Calculated properties

Q: What does LAK on r2SCAN geometries give for an O atom (bonded to 1 In, 1 Ga and 1 Zn; to 1 In, 2 Ga and 1 Zn without the defect; 3.65 Å from the defect) at an O vacancy (charge +2; the missing O was bonded to 1 In, 1 Ga and 2 Zn; nearest metals Zn at 1.8 Å, Zn at 1.8 Å, Ga at 2.7 Å, In at 3.0 Å and Zn at 3.0 Å) in non-crystalline InGaZnO4 formed by cooling at 3 kelvin per picosecond (remark: such values missed their lab check; a learned potential made the glass; includes a lasting rearrangement of the glass; the sign means little, as η is near 1)?
A: The ¹⁷O QCC (C_Q) is 2.81 MHz.